Calculated properties

With one-shot HSE06 on r2SCAN+rVV10 orbitals and geometries, we obtain for a freestanding (001)-oriented HfO$_2$ thin film 6 cation layers thick, cut from the ferroelectric orthorhombic Pca2_1 phase (polar axis c, 1×2 cell, with 2 × (OH⁻ added on the positive face and H⁺ added on the negative face), doped with 1 Al for Hf and 1 interstitial H per 52 Å² cell, dopants in the outermost cation layer at the polarization's positive face) (remark: the same calculation in r2SCAN+rVV10 missed its lab check) a segregation energy relative to the film center (negative = favorable) of -1.489 eV per Al.
With PBEsol on r2SCAN+rVV10 geometries, we obtain for a free-standing (101) film of 6 cation layers cut from tetragonal (P42/nmc) ZrO2 (indexed on a 3.6 × 3.6 × 5.2 Å cell, bare, doped with 1 Al for Zr and 1 interstitial H per 45 Å² cell, dopants in the outermost cation layer) (remark: the same calculation in r2SCAN+rVV10 missed its lab check; the doped film is only metastable with the dopants in the middle) a segregation energy relative to the film center (negative = favorable) of -1.466 eV per Al.